First-principles data

## FrKNaBi (P-3m1), lattice fixed to that of FrKNaSb
N12-SX results
theoretical smallest valence-to-conduction band gap at the same k-point: 0.177 eV

## Ba3CaSn2O8 (P-3m1)
GGA-PBEsol results
theoretical smallest valence-to-conduction band gap at the same k-point: 2.889 eV

## RbLi2BiCl6 (R-3)
DD-RSH-CAM results
theoretical smallest valence-to-conduction band gap at the same k-point: 6.350 eV

## C10F22 (P-1)
LDA results
theoretical smallest valence-to-conduction band gap at the same k-point: 5.399 eV

## Y2O3 (Ia-3), lattice fixed to that of La2O3
revTPSS results
theoretical smallest valence-to-conduction band gap at the same k-point: 3.556 eV
experiment: unstrained Y2O3 (cubic, Ia-3): band gap = 5.6 eV

## Mg2Zn3S2Se3 (Imm2), (010) biaxial strain, ε = +2%
GGA-PBEsol results
theoretical smallest valence-to-conduction band gap at the same k-point: 1.642 eV

## YAlCO (R-3m)
HSE results
theoretical smallest valence-to-conduction band gap at the same k-point: 1.978 eV
mh* (harmonic average over directions): 0.392 m_e

## CuAu-ordered Ga2PAs
LDA results
theoretical smallest valence-to-conduction band gap at the same k-point: 0.872 eV
experiment: GaP0.5As0.5 (alloy, F-43m): smallest direct gap = 2.04 eV (polycrystal, 1e+17 carriers per cm³, 300 K, electroreflectance)

## CaS2C2O6F6 (R-3), +2.4% biaxial strain in the (0001) plane
GW (G0W0@HSE06) results
theoretical smallest valence-to-conduction band gap at the same k-point: 10.69 eV

## C12Cl8AuN5O3 (C2)
HSE06+D3(BJ) results
theoretical smallest valence-to-conduction band gap at the same k-point: 2.300 eV

## Li3MoO3H3 (R3)
DD-r2SCANH results
theoretical smallest valence-to-conduction band gap at the same k-point: 5.323 eV

## Ba2HfSTe2Se (Immm), +1.6% biaxial strain in (010), no Poisson relaxation
r²SCAN results
theoretical smallest valence-to-conduction band gap at the same k-point: 0.624 eV

## InAlAs2 (P3m1)
r2SCAN0+SOC results
theoretical smallest valence-to-conduction band gap at the same k-point: 1.933 eV

## C10H2I2O2S2 (P2_1/c)
HSE06+D3(BJ) results
theoretical smallest valence-to-conduction band gap at the same k-point: 1.792 eV
mh* (harmonic average over directions): 1.280 m_e

## HgCdZn2TeSe3 (Pm)
HSE results
theoretical smallest valence-to-conduction band gap at the same k-point: 0.701 eV

## C6H14N4O4S2 (P-1), at a pressure of 2 GPa
PBE0-1/3 results
theoretical smallest valence-to-conduction band gap at the same k-point: 5.107 eV